At the r²SCAN level, the Pd-Al compound Pd2Al13 (space group P-1, #2) shows an elastic tensor component C11 of 164 GPa, an elastic tensor component C12 of 80.7 GPa, an elastic tensor component C13 of 72.4 GPa, an elastic tensor component C22 of 166 GPa, an elastic tensor component C23 of 70.6 GPa and an elastic tensor component C33 of 185 GPa.
According to r²SCAN, Ba2ZnIn2 (space group C2/m) has a volume of 34.0 A^3/atom.
At the r²SCAN level, the Ti-Ir-Ga compound Ti3Ir2Ga3 (space group P-62m, #189) shows an average Bader charge of Ti of 1.46 e, an average Bader charge of Ir of -1.75 e and an average Bader charge of Ga of -0.29 e.
According to r2SCAN+rVV10, Fr2ZrI6 (francium zirconium iodide) (space group Fm-3m, #225) has an energy offset between the first and second valence bands of 0.00 eV.